Calculations on ordered KAgSe0.5Te0.5 (P4mm) (uniaxial strain ε = +2.4% along [001]) with r²SCAN yield a V/N of 28.4 Å3/atom.